Calculations on a Zn atom (neighbours O at 1.89, 1.96, 1.96 and 2.07 Å; nearest metal Ga at 2.99 Å; 5.54 Å from the defect) at an O vacancy holding one H (charge 0; as H on metal; the missing O was bonded to 2 In and 1 Zn; nearest metals Zn at 1.7 Å, In at 2.3 Å, In at 2.4 Å, Ga at 3.2 Å and Ga at 3.7 Å) in amorphous InGaZnO₄ with a low mass density of 4.75 g cm⁻³ with r²SCAN (remark: a learned potential made the glass; this form is never the stable one in HSE06) yield a s contribution to the local spin moment in the PAW sphere of 0.003 electrons, an on-site p spin magnetisation within the PAW radius of 0.003 electrons and a n_d↑ − n_d↓ in the atom's PAW sphere of 0.003 electrons.